formula & space group & case & theory & remark & result \\
\hline
N(CH$_{3}$)$_{2}$* → CH$_{3}$NCH$_{2}$* + H* on the Al-terminated θ-CuAl$_{2}$(001) surface & - & - & rev-vdW-DF2 & the barrier may be too low, as DFT didn't follow the whole path & C-H distance in the transition state (breaking bond) 1.99 Å; magnitude of the transition state's imaginary frequency (rigid slab) 158 cm-1; net Bader charge on the adsorbate in the transition state -0.91 e; zero-point correction to the forward barrier -0.14 eV \\
α-Al2O3 & R-3c & Mn on Al's site, charge +1, 3 unpaired electrons, no free-carrier scattering, 1e20 defects/cm³, 300 K, relaxation-time approximation & r²SCAN + T-matrix and Boltzmann transport & this method missed its lab check on dopants that give free carriers; the defect's scattering is probably a little low; leaves out scattering by the defect's spin or reorientation & phonon frequency (below which 50% of the heat is carried) 4.7 THz; phonon mean free path (below which 50% of the heat is carried) 57 nm \\